Calculated properties

LiHV2O6 [#146] | r2SCAN | calculated band gap 2.4 eV
Na2TaNbO6 [#123] | r2SCAN (remark: doubtful) | electron effective mass 0.42 m_e